Simulation summary

* clean GaN(10-10) surface, surface Ga atom (bonded to 3 N, and to F of the adsorbate; 0.2 Å below the adsorbate-free surface's top heavy atom) beside reacted hexafluoroacetylacetone (enol) (split into C5HF6O2 (on Ga and N) and H (on N)), areal coverage of 1.01 per square nanometer: HSE06 ΔSCF on r2SCAN+rVV10 geometries (remark: its lab check passed, but had no case like this; other products may be lower) core-level Ga 2p3/2 binding-energy shift (relative to the substrate's own line) 1.47 eV
* amorphous InGaZnO4 with 6.9 OH per nm², surface Ga atom (bonded to 3 O, and to N of the adsorbate; 1.0 Å below the adsorbate-free surface's top heavy atom) beside the adsorbed product of the step O-H* + Ta(NtBu)(NEt2)3 → O-Ta(NtBu)(NEt2)2* + HNEt2, coverage 0.86 per nm²: r2SCAN ΔSCF on r2SCAN+rVV10 geometries (remark: its lab check passed, but had no case like this; one small patch, and a learned potential made the glass; the surface is metastable, as it has a lower form; the product may have lower forms) core-level Ga 2p3/2 binding-energy shift (relative to the substrate's own line) 0.23 eV, initial-state part of the Ga 2p3/2 shift (relative to the substrate's own line) 0.11 eV, final-state (screening) part of the Ga 2p3/2 shift (relative to the substrate's own line) 0.12 eV
* clean β-Ga2O3(010) surface, Ga atom (in C2H6Ga; bonded to 2 C, and to 2 O of the surface) of reacted GaMe3 (split into C2H6Ga (on O) and CH3 (on Ga)), areal coverage of 0.73 per square nanometer: r2SCAN ΔSCF on r2SCAN+rVV10 geometries (remark: not checked against measurements; the surface is metastable, as it has a lower form; other products may be lower) core-level Ga 2p3/2 binding-energy shift (relative to Ga bonded to 3 C in gaseous GaMe3) -0.25 eV, initial-state part of the Ga 2p3/2 shift (relative to Ga bonded to 3 C in gaseous GaMe3) 0.81 eV, final-state (screening) part of the Ga 2p3/2 shift (relative to Ga bonded to 3 C in gaseous GaMe3) -1.06 eV